Simulation summary

Crystal  Symmetry  Theory  Remark  ΔEf [eV/atom]
WCoGe  Pnma  OFR2  doubtful: it includes the strain energy of another functional's geometry  0.01
tetragonal WCo2Zn intermetallic  P4/mmm, tetragonal  LDA  -  -0.10